First-principles data

With r2SCAN+rVV10, we obtain for C at the coincidence interface of Cu(111) with two sheets of 2H-MoS2 (most stable site, one solute atom per 1.04 nm², matched at 19:12 surface cells, rotated by 6.6°, MoS2 strained by -0.2% and -0.2%) (remark: an idealized interface, with no sites tried inside the MoS2) a shortest C-Cu distance from the solute of 1.90 angstrom, a Bader charge on the C solute atom of -1.05 e and a Voronoi volume VV of solute C of 7.1 Å3.